Crystal & Space group & Method & Remark & Mixing enthalpy with respect to Cmc21 LaTaO$_4$ and Cmc21 LaSbO$_4$ [meV atom⁻¹] \\
\hline
La$_2$O$_8$SbTa & #8 & DFT (PBE) & doubtful: it includes the strain energy of another functional's geometry & 1.434 \\